According to PET-OMat-S (machine-learned potential), ScHfZr3 (Cm) (+1.6% biaxial strain in the (001) plane) has an E_strained − E_unstrained of 4.216 meV/atom and an average of the two in-plane principal stresses (tension taken as positive) of 1.779 GPa.
According to r²SCAN, ordered Sn0.125Ge0.125Si0.75 (#6) (+1.5% shear strain between [100] and [001]) has an E_strained − E_unstrained of 0.711 meV/atom and a tangential stress of 0.689 GPa.
At the SCAN+rVV10 level, sphalerite zinc telluride (+4.5% shear strain between [001] and [110]) shows an E_strained − E_unstrained of 5.716 meV/atom and a tangential stress of 1.536 GPa.
At the GGA-PBEsol level, C40 chromium disilicide (#180) (-3% biaxial strain in the (0001) plane, other dimensions held) shows an E_strained − E_unstrained of 36.98 meV/atom and an average of the two in-plane principal stresses (tension taken as positive) of -18.34 GPa.
According to PET-OMat-S (machine-learned potential), Pt3RhCu2Al6 (#107) (+1% biaxial strain in the (001) plane) has an E_strained − E_unstrained of 1.246 meV/atom and an average of the two in-plane principal stresses (tension taken as positive) of 1.417 GPa.
According to HISS, cobalt monoboride (CoB) (#62) (+1.5% shear strain between [001] and [010]) has an E_strained − E_unstrained of 1.346 meV/atom and a tangential stress of 3.941 GPa.
According to r²SCAN, chalcopyrite CuGaS2 (I-42d) (-0.75% biaxial strain in the (001) plane) has an E_strained − E_unstrained of 0.678 meV/atom and an average of the two in-plane principal stresses (tension taken as positive) of -0.791 GPa.
According to r²SCAN+D4, In3AlPAs3 (R3m) (-3% uniaxial strain along [1-100]) has an E_strained − E_unstrained of 6.653 meV/atom and a σ_uniaxial (tensile > 0) of -2.677 GPa.
At the BEEF-vdW level, Zr2Te3SeCl4 (#8) (+4.5% shear strain between [100] and [010]) shows an E_strained − E_unstrained of 4.112 meV/atom and a tangential stress of 0.958 GPa.
At the r²SCAN level, wurtzite indium monoantimonide (#186) (-1.5% biaxial strain in the (0001) plane) shows an E_strained − E_unstrained of 4.925 meV/atom and an average of the two in-plane principal stresses (tension taken as positive) of -1.536 GPa.
According to GFN1-xTB (tight binding), 3R-MoSSe (-0.75% biaxial strain in the (0001) plane) (remark: doubtful: it relaxed to a cell whose proportions differ from the given one's by over 8%) has an E_strained − E_unstrained of 1.129 meV/atom and an average of the two in-plane principal stresses (tension taken as positive) of -1.306 GPa.
According to r²SCAN+D3(BJ), ordered In0.5Ga0.5Se (#156) (+3% shear strain between [11-20] and [0001]) has an E_strained − E_unstrained of 0.668 meV/atom and a tangential stress of 0.257 GPa.
According to mBEEF, alpha-GeTe (R3m) (+1% biaxial strain in the (0001) plane, other dimensions held) has an E_strained − E_unstrained of 2.800 meV/atom and an average of the two in-plane principal stresses (tension taken as positive) of 1.206 GPa.
According to r²SCAN, GaAlSSe2 (#9) (-4.5% biaxial strain in the (001) plane, other dimensions held) has an E_strained − E_unstrained of 32.60 meV/atom and an average of the two in-plane principal stresses (tension taken as positive) of -5.525 GPa.
According to r²SCAN, GeSi3 (P3m1) (+2.4% biaxial strain in the (0001) plane, other dimensions held) has an E_strained − E_unstrained of 16.67 meV/atom and an average of the two in-plane principal stresses (tension taken as positive) of 5.179 GPa.
According to PET-MAD-S 1.6 (machine-learned potential), MoNi (Pmma) (+4.5% shear strain between [001] and [100]) has an E_strained − E_unstrained of 8.471 meV/atom and a tangential stress of 4.705 GPa.
According to GGA-PBEsol, La2Y2O4TeSe (#38) (-2% biaxial strain in the (001) plane) has an E_strained − E_unstrained of 9.668 meV/atom and an average of the two in-plane principal stresses (tension taken as positive) of -4.115 GPa.
At the LDA level, rock-salt aluminium nitride (-3% biaxial strain in the (110) plane) shows an E_strained − E_unstrained of 35.49 meV/atom and an average of the two in-plane principal stresses (tension taken as positive) of -24.18 GPa.
At the GFN1-xTB (tight binding) level, 3R graphite (carbon) (-1.6% biaxial strain in the (0001) plane) shows an E_strained − E_unstrained of 21.55 meV/atom and an average of the two in-plane principal stresses (tension taken as positive) of -26.14 GPa.
According to PET-MAD-S 1.6+D3(BJ) (machine-learned potential), InSiS3 (#162) (-0.5% biaxial strain in the (0001) plane) has an E_strained − E_unstrained of 0.527 meV/atom and an average of the two in-plane principal stresses (tension taken as positive) of -0.791 GPa.
According to GGA-PBEsol, VBiO5 (#15) (+0.75% biaxial strain in the (001) plane) has an E_strained − E_unstrained of 0.425 meV/atom and an average of the two in-plane principal stresses (tension taken as positive) of 0.578 GPa.
At the spline MEAM (force field) level, BC8 elemental silicon (-3% biaxial strain in the (001) plane, other dimensions held) shows an E_strained − E_unstrained of 49.54 meV/atom and an average of the two in-plane principal stresses (tension taken as positive) of -15.66 GPa.
According to PET-OMat-S (machine-learned potential), RuNiAgAl2 (#107) (+0.75% biaxial strain in the (001) plane) has an E_strained − E_unstrained of 1.059 meV/atom and an average of the two in-plane principal stresses (tension taken as positive) of 1.593 GPa.
At the PET-MAD-S 1.6 (machine-learned potential) level, rock-salt NbC (Fm-3m) (+2.25% uniaxial strain along [111]) shows an E_strained − E_unstrained of 3.136 meV/atom and a σ_uniaxial (tensile > 0) of 4.293 GPa.
According to GFN1-xTB (tight binding), rhombohedral boron nitride (-2% uniaxial strain along [11-20]) has an E_strained − E_unstrained of 9.198 meV/atom and a σ_uniaxial (tensile > 0) of -16.07 GPa.
According to Stillinger-Weber (force field), ordered Cd0.5Hg0.5S (#122) (+1% biaxial strain in the (100) plane) has an E_strained − E_unstrained of 1.538 meV/atom and an average of the two in-plane principal stresses (tension taken as positive) of 0.975 GPa.
At the r²SCAN+D3(BJ)+SOC level, BaZnTe2O7 (#40) (-2% biaxial strain in the (001) plane) shows an E_strained − E_unstrained of 7.606 meV/atom and an average of the two in-plane principal stresses (tension taken as positive) of -4.462 GPa.
At the r²SCAN level, Co4P4SeS3 (R3) (-1.2% biaxial strain in the (10-10) plane) shows an E_strained − E_unstrained of 4.465 meV/atom and an average of the two in-plane principal stresses (tension taken as positive) of -4.517 GPa.
At the PET-OMat-S (machine-learned potential) level, TaWMo4 (Cmmm) (-1% biaxial strain in the (010) plane) shows an E_strained − E_unstrained of 4.731 meV/atom and an average of the two in-plane principal stresses (tension taken as positive) of -4.790 GPa.
At the PET-OMat-S (machine-learned potential) level, InAl2N3 (#156) (+0.75% biaxial strain in the (10-10) plane) shows an E_strained − E_unstrained of 1.382 meV/atom and an average of the two in-plane principal stresses (tension taken as positive) of 2.402 GPa.
According to MACE-MPA-0 (machine-learned potential), MgZn5S3Se3 (#156) (+2.4% biaxial strain in the (0001) plane, other dimensions held) has an E_strained − E_unstrained of 10.84 meV/atom and an average of the two in-plane principal stresses (tension taken as positive) of 3.035 GPa.
At the PBEsol+D3(BJ) level, NaLiTeO4 (I-4) (+0.8% uniaxial strain along [110]) shows an E_strained − E_unstrained of 0.064 meV/atom and a σ_uniaxial (tensile > 0) of 0.150 GPa.